Calculated properties

Formula & Case & Theory & Remark & Bader atomic charge q(Zn) in the electronic ground state [e] & Final-state Bader charge of Zn, including the core-hole charge [e] & Spread of initial-state Zn 2p3/2 binding-energy shifts over like sites (maximum minus minimum) [eV] \\
\hline
hydroxylated (0001) surface of wurtzite ZnO with 5.6 bridging OH groups per nm² & surface Zn atom (bonded to 4 O; 1.2 Å below the adsorbate-free surface's top heavy atom; one of 2 alike) beside the adsorbed product of the step O-H* + O-InMe2* → (O)2InMe* + CH4 (earlier: InMe3 binds at O-H and loses Me as CH4), at a coverage of 0.92/nm² & r²SCAN on r²SCAN+rVV10 geometries & the slab has an unscreened polarization field; the product may have lower forms & 1.29 & 1.83 & 0.09 \\